Calculated properties

B-doped (10-11)[1-210] symmetric tilt grain boundary in hcp Ru, solute in interstitial positions, 7.6 per nm² of boundary area by LAK + Landauer transport (remark: the same calculation in r2SCAN missed its lab check on pure metals' clean boundaries; the solute changed the boundary's structure; may not be converged) => specific resistance added to the clean boundary's 0.259 fΩ m², specific resistance 0.547 fΩ m², mean electron reflection probability 47.1 %, Landauer conductance per area 0.8608 ×10¹⁵ S/m²
TiN (100), bare, reaction [C6H5S]* + Ru(tmm)(CO)3 → [C6H5S]Ru(tmm)(CO)2* + CO (Ru(tmm)(CO)3 = tricarbonyl(trimethylenemethane)ruthenium) at a full inhibitor layer of benzenethiol (bound by PhSH → C6H5S* + ½ H2; 2.8 per nm²), less one molecule per cell,, A = 1.78 nm² per cell by optB88-vdW//r²SCAN+rVV10 (remark: not checked against measurements) => reaction energy (from the separated reactants to the adsorbed products) 0.04 eV, reaction energy (from the separated reactants to the separated products) 0.31 eV
amorphous InGaZnO4, O atom (bonded to 1 In, 1 Ga and 2 Zn; 2.34 Å from the defect) at an O vacancy (charge +2; the missing O was bonded to 3 In and 1 Ga; nearest metals Ga at 2.2 Å, In at 2.2 Å, In at 2.3 Å, In at 2.6 Å and Ga at 3.4 Å) by HSE06 on r²SCAN geometries (remark: such values missed their lab check; a learned potential made the glass) => quadrupole coupling C_Q of ¹⁷O 3.52 MHz
Sb_6 cluster on the clean m-HfO2(-111) surface, lowest total energy among the structures sampled, no cluster-surface reaction by rev-vdW-DF2 (remark: the same calculation in r2SCAN+rVV10 missed its lab check; a larger cell may hold a lower, longer shape) => binding energy per atom against isolated adatoms (positive if bound) 1.42 eV, energy to detach one atom as an isolated adatom 2.19 eV, binding energy per atom against free atoms (positive if bound) 2.66 eV, energy to split into adsorbed clusters of 4 and 2 atoms 0.96 eV, energy to split into adsorbed clusters of 3 and 3 atoms 0.99 eV
β-Si3N4(0001) with 6.0 NH2 and 6.0 NH per nm², reaction N-H* + Ta(NMe2)5 → N-Ta(NMe2)4* + HNMe2 (first ligand exchange), 1.50 nm² cell by rev-vdW-DF2//r²SCAN+rVV10 (remark: r2SCAN+rVV10 missed its lab check on barriers; includes a rearrangement after desorption) => overall barrier (largest rise from any state to a later one, desorption included) 1.62 eV
cubic metallic rhodium in No. 225, suspended 0.43 nm diameter [111]-oriented nanowire, 7 atoms in one repeat length by RPBE on rescaled r²SCAN geometries (remark: not checked against measurements) => excess energy over the bulk crystal (0 K) 1.852 eV/atom, excess energy per nominal surface area (0 K) 2.27 J/m²
the reaction AlH2Cl* → AlH2* + Cl* on Al-terminated θ-CuAl2(001) by harmonic transition-state theory on optB88-vdW//rev-vdW-DF2 (remark: the same calculation in rev-vdW-DF2 missed its lab check on barriers) => log10 of the forward rate constant in s⁻¹ (200 °C) 11.0, log10 of the forward rate constant in s⁻¹ (300 °C) 11.3, log10 of the forward rate constant in s⁻¹ (400 °C) 11.5, log10 of the backward rate constant in s⁻¹ (300 °C, per site at unit coverages) 10.8, log10 of the reaction probability per collision from the gas (300 °C) 0.0
adsorbate-free Ge(100) with buckled Ge-Ge dimers in a p(2×2) arrangement, N atom (in C9H24HfN3; bonded to 2 C and Hf) of the adsorbed product of the step Hf(NEtMe)4 → Hf(NEtMe)3* + NEtMe*, adsorption density 0.78 nm⁻² by r²SCAN+rVV10 (remark: the product may have lower forms) => shortest bond length N-C 1.45 Å, longest bond length N-C 1.46 Å, bond length N-Hf 2.02 Å, height above the adsorbate-free surface's top heavy atom 3.2 Å
SiHCH3* dissociation into CH3* and SiH* on W(110) by RPBE//rev-vdW-DF2 (remark: not checked against measurements) => reaction energy (each species adsorbed separately) 0.19 eV
the reaction Rh(cyclo[CCHCHCHCH])* → Rh* + cyclo[CCHCHCHCH]* on Si-terminated MnP-type RhSi(011) (axes b < a < c) by r²SCAN+rVV10//rev-vdW-DF2 (remark: this method puts whole depositions too far uphill) => reaction energy (each species adsorbed separately) 1.27 eV
monoclinic (P21/c) HfO2 with Ba on 3.12% of the cation sites and compensating vacancies on 1.56% of the O sites, clamped to the polar phase's (001) plane at 0% biaxial strain, in its own lowest orientation, one quasi-random Hf31BaO63 cell by r2SCAN (remark: not checked against measurements) => mean static permittivity (at fixed strain) 18.1, static permittivity normal to the film (at fixed strain, with its long axis along the film's normal and its twofold axis in the film's plane) 15.6, mean optical permittivity 4.56, lowest principal static permittivity (at fixed strain) 15.1, middle principal static permittivity (at fixed strain) 19.4, highest principal static permittivity (at fixed strain) 19.8
amorphous gallium zinc oxide with an atomic Ga:Zn ratio of 1:1, O atom (bonded to 2 Ga and 1 Zn; 3.49 Å from the defect) at interstitial H (charge -1; as a hydroxyl; nearest metals Zn at 2.3 Å, Ga at 2.3 Å, Ga at 2.5 Å, Ga at 3.2 Å and Zn at 3.3 Å) by HSE06 on r²SCAN geometries (remark: such values missed their lab check; a learned potential made the glass; it may ionize in a larger cell; metals trap two of the electrons, and in HSE06 such forms are almost never as stable as charge +1; includes a lasting rearrangement of the glass) => quadrupole coupling C_Q of ¹⁷O 5.14 MHz
a free-standing (10-10) film of 2 cation layers cut from wurtzite (P63mc) GaN, bare by r²SCAN+rVV10 (remark: this method missed its lab check; the film left that phase as it relaxed, and what it became depends on the search) => change from the bulk in the spacing between cation layers 1 and 2 (counted from the surface, mean of both faces) -5.0 %
amorphous Al2O3 with 7.2 F per nm², reaction AlCl* + F* + HCl(g) → AlCl2* + HF(g) at a top Al atom (originally bonded to 2 O and 2 F), 1.11 nm² cell by HSE06-D3(BJ)//r²SCAN+rVV10 (remark: not checked against measurements; a state may be metastable; one patch of a glass that a learned potential made; the surface is metastable, as it has a lower form) => reaction energy of the ligand's uptake 0.22 eV
gaseous CH3CH2CH2CH3, 10 Pa in a N2 background of 100 Pa by unimolecular rate theory on ωB97M-V//PBE0-D3(BJ) (remark: this method missed its lab check on main-group rates; faster routes may be missing) => log10 of an upper bound on the total one-step unimolecular decomposition rate in s⁻¹ (100 °C) -30.5, log10 of an upper bound on the total one-step unimolecular decomposition rate in s⁻¹ (200 °C) -19.7, log10 of an upper bound on the total one-step unimolecular decomposition rate in s⁻¹ (300 °C) -12.6, log10 of an upper bound on the total one-step unimolecular decomposition rate in s⁻¹ (400 °C) -7.7, temperature at which an upper bound on the total one-step unimolecular decomposition rate reaches 0.01 s⁻¹ 575 °C
AlF* dissociation to Al* and F* on the Mo(110) surface by optB88-vdW//rev-vdW-DF2 (remark: the same calculation in rev-vdW-DF2 missed its lab check) => activation barrier from the adsorbed reactant 1.13 eV, energy of the transition state relative to the gas-phase reactant -1.36 eV
polar orthorhombic (Pca21) ZrO2 with La on 6.25% of the cation sites and compensating vacancies on 1.56% of the O sites, zero external stress, one Zr30La2O63 SQS supercell, one domain, index 1 for the long axis and 3 for the polar axis, pointing along P relative to fluorite by r2SCAN (remark: not checked against measurements) => piezoelectric constant e33 -1.49 C/m², piezoelectric constant e31 -1.92 C/m², piezoelectric constant e32 -1.91 C/m², piezoelectric constant e15 -0.37 C/m², piezoelectric constant e24 0.67 C/m²
Si on Hf's site in a stack of amorphous HfO2 between TiN(001) electrodes with 5.2 more O per nm², 3.1 Å from the electrode's outer plane at interface 1, in the amorphous HfO2, at a site bonded to 1 N + 7 O, 8.6×10¹³ per cm² by r2SCAN (remark: one site in one model; the defect moves or rebonds away from this site) => number of Bader electrons that the electrode gains from the defect -0.03, length of the Si atom's shortest bond, to O 1.66 Å, Bader charge of the Si atom 3.31 e
the gas-phase reaction AlClF2 → AlClF + F by a collision-limit estimate on PBE0-D3(BJ) with Lindemann falloff (remark: not checked against measurements) => log10 of an upper bound on the rate constant in s⁻¹ (300 °C, in 100 Pa of N2) -41.7
SiMe3Cl adsorbed on amorphous SiO2 with 4.1 F per nm², not dissociated, surface concentration 0.69E14 cm-2 by rev-vdW-DF2//r²SCAN+rVV10 (remark: not checked against measurements; one small patch, and a learned potential made the glass; the surface is metastable, as it has a lower form) => adsorption energy (negative if bound) -0.48 eV
cubic diamond (carbon), substitutional S, q = +2, defect density 1×10²⁰ cm⁻³, RTA at 300 K, without phonon-carrier scattering by PBEsol (partly with r²SCAN force constants) + T-matrix and Boltzmann transport (remark: the same calculation in r2SCAN missed its lab check on dopants that give free carriers; from a small supercell, whose images affect the defect strongly) => phonon frequency (below which 50% of the heat is carried) 7.1 THz, phonon mean free path (below which 50% of the heat is carried) 1200 nm
wurtzite zinc(II) oxide, complex of N substituting for O and a native Zn interstitial, charge +2, spin 1/2, about C1 symmetry, nucleus: Zn with 3 O at 1.88 to 2.04 Å, 1 N at 2.04 Å and 1 Zn at 2.51 Å, 2.04 Å from the atom with the most spin by HSE06 (remark: the isotropic part lacks core polarization) => principal ⁶⁷Zn hyperfine value (smallest in size) -11.8 MHz, principal ⁶⁷Zn hyperfine value (middle in size) -17.2 MHz, principal ⁶⁷Zn hyperfine value (largest in size) -19.2 MHz
amorphous In-Ga-Zn-O (In:Ga:Zn = 1:2:1), Ga atom (neighbours O at 1.83, 1.87, 1.99 and 2.12 Å; H at 1.65 Å; nearest metal Zn at 2.72 Å; 1.65 Å from the defect) at interstitial H (charge -1; as H on metal; nearest metals Ga at 1.7 Å, In at 2.1 Å, In at 2.4 Å, Zn at 2.8 Å and In at 3.0 Å) by LAK on r²SCAN geometries (remark: such values missed their lab check; a learned potential made the glass; usually not the lowest form at this charge; includes a lasting rearrangement of the glass) => quadrupole coupling C_Q of ⁷¹Ga -26.9 MHz, field-gradient asymmetry η 0.38
wurtzite-structure Al0.75Sc0.25N containing 4.17 at.% magnesium and 4.17 at.% hafnium relative to total cations, fully relaxed, single Al32Sc12Hf2Mg2N48 SQS by r2SCAN (remark: not checked against measurements) => lattice constant a 3.257 Å, lattice constant c 5.020 Å
F_ad on free-standing ML 2H-WSe2 by HSE06 => most stable charge with Fermi level in mid gap -1 e, highest stable charge 1 e, lowest stable charge -1 e
CF2C(O)CC(CF)O adsorbed on the Cu(111) surface by rev-vdW-DF2 => shortest bond from adsorbate C to surface Cu 1.98 Å, shortest bond from adsorbate O to surface Cu 2.01 Å, longest O-C bond length within the adsorbate 1.36 Å, longest C-C bond length within the adsorbate 1.49 Å, longest C-F bond length within the adsorbate 1.37 Å
gas-phase ion-pair formation e⁻ + Pd(PMe3) → Pd⁻ + PMe3⁺ + e⁻ by CCSD(T)//ωB97X-D3(BJ) (remark: not checked against measurements) => thermochemical threshold energy at 0 K 9.47 eV
gaseous BiH2Ph by PBE0-D3(BJ) => Bi-H distance (centre to ligand) 1.788 Å, Bi-C distance (centre to ligand) 2.238 Å, intrinsic atomic orbital charge on the central Bi 0.44 e, Bader charge on the central Bi 0.90 e
InP(001)-(2×2), H-covered, reaction CH3(g) + H* → CH4(g) (abstraction by a radical) at a surface P atom, 1 H atom per dimer, A_cell = 1.39 nm² by HSE06-D3(BJ)//r²SCAN+rVV10 (remark: r2SCAN+rVV10 missed its lab check on barriers) => activation barrier (from the adsorbed state) 0.03 eV, transition-state energy (relative to the separated reactants) -0.13 eV, reverse barrier (from the adsorbed products) 1.48 eV, overall barrier (largest rise from any state to a later one, desorption included) 0.23 eV
magnesium aluminum oxide spinel, interstitial H atom, Δμi = 0 for all elements, relative to the elemental phases by rev-vdW-DF2 with HSE06 band edges (remark: a lower state may be missing; not checked against measurements) => formation energy with Fermi level in mid gap 1.51 eV, most stable charge with Fermi level in mid gap 1 e
CoCl2(s) in R-3m, etch reaction CoCl2(s) + NH3(g) → CoCl2(NH3)(g) by HSE06-D3(BJ)//r²SCAN+rVV10 (remark: only r2SCAN+rVV10 has a lab check's verdict) => overall reaction energy per atom removed 1.15 eV
reaction Mo((CH3)3CN)2(N(CH3)2)2* → Mo((CH3)3CN)(N(CH3)2)2* + (CH3)3CN* on Si-terminated tetragonal MoSi2(112) by harmonic transition-state theory on optB88-vdW//rev-vdW-DF2 (remark: the same calculation in rev-vdW-DF2 missed its lab check on barriers; only an estimate, as no saddle converged) => log10 of the forward rate constant in s⁻¹ (200 °C) -6.2, log10 of the forward rate constant in s⁻¹ (300 °C) -2.9, log10 of the forward rate constant in s⁻¹ (400 °C) -0.6, log10 of the backward rate constant in s⁻¹ (300 °C, per site at unit coverages) -17.1, log10 of the reaction probability per collision from the gas (300 °C) 0.0